the transition state for diffusion of Cl into the Si-terminated tetragonal WSi2(112) surface, 1.2 Cl atoms/nm², between its most stable site on the surface and that 2.15 to 4.3 Å deep by rev-vdW-DF2 (remark: the saddle leads to a state with a displaced host atom) -> largest displacement of a host atom 1.54 Å, strain energy of the host lattice 6.26 eV
low-cristobalite SiO₂(101) (single-silanol coverage: 4.9 nm⁻²), band of the twist of NH2 bonded to N and Ru (mixed with the bend of NH bonded to N and Ru; rock of NH2 bonded to N and Ru; one mode per cell) at the reacting site after the step O-Ru(EtCp)* + N2H4 → O-Ru(NHNH2)* + EtCpH (earlier: Ru(EtCp)(dmpd) binds at O-H and loses dmpd as Hdmpd; dmpd = 2,4-dimethylpentadienyl), 1.6 nm² supercell by rev-vdW-DF2 (remark: such values missed their lab check in r2SCAN+rVV10; the product may have lower forms) -> harmonic wavenumber 1090 cm-1